Crystal, Symmetry, System, Method, Remark, Result, experimental value
Sc4Zr2Al2SiC, I4/mmm, -, DFT (LDA), -, D(E) averaged from about 0.4 eV below to about 0.4 eV above E_F 0.486 states/eV per atom; maximum zone-centre vibrational frequency of the computational cell 607.2 1/cm, -
MgYPd, P-62m, "(10-10) surface, 12.8 Å film", GAM, doubtful: it includes the strain energy of another functional's geometry, surface formation energy 1.37 J m-2, -
Ag3Al5(110), P4/mmm, 4.0 Å film, DFT-r2SCAN, -, computed band gap 0.00 eV, -
Co6BGe2, P-62m, "Si substituting for Ge, 1 in 6", DFT-PBEsol, -, D(E) averaged from about 0.4 eV below to about 0.4 eV above E_F 1.133 states/eV per atom; spin polarisation of the electronic states near the Fermi level -48.23 %; net spin magnetization integrated over the cell 15.57 μ_B; maximum spin magnetic moment on a single atom 1.008 μ_B, -
IrCoNi2Al4, R-3m, "ruthenium incorporated on the iridium sublattice (Ru_Ir), 1 in 4", r²SCAN+rVV10, -, D(E) averaged from about 0.4 eV below to about 0.4 eV above E_F 0.313 states/eV per atom; spin polarisation of the electronic states near the Fermi level -9.69 %; net spin magnetization integrated over the cell 8.044 μ_B; maximum spin magnetic moment on a single atom 1.263 μ_B, -
Sr3Pd2Ge4, C2/m, -, DFT-r2SCAN, -, computed band gap 0.00 eV, -
La2IrRhB2N2, P-4m2, -, DFT-PBEsol, -, lowest ω_opt(Γ) (< 0 if imaginary) 101.6 1/cm, -
Ca2Ir3PdGe4, P-4m2, -, optPBE-vdW, -, D(E) averaged from about 0.4 eV below to about 0.4 eV above E_F 0.532 states/eV per atom, -
gamma-Mg2SiO4, -, "cobalt incorporated on the silicon sublattice (Co_Si), 1 in 8", DFT-HSE06, -, computed maximum gap around the Fermi energy 3.139 eV; computed energy gap between occupied and unoccupied states 2.907 eV; net spin magnetization integrated over the cell 5 μ_B; maximum spin magnetic moment on a single atom 3.252 μ_B, "undoped Mg2SiO4 (forsterite, Pnma): band gap 8.8 eV (298 K, approximate value)"
V3Ga2, -, "film, in (100) orientation,, about 10 Å thick, with Zn for the outermost Ga", DFT-PBEsol, -, electron work function 4.11 eV, -
Ru3PtNi2, Pmma, -, HSEsol, -, D(E) averaged from about 0.4 eV below to about 0.4 eV above E_F 0.912 states/eV per atom, -
RbSO2H, C2/m, "nitrogen incorporated on the oxygen sublattice (N_O) (site 2 of 3), 1 in 16", SCAN0, doubtful, computed maximum gap around the Fermi energy 3.433 eV, -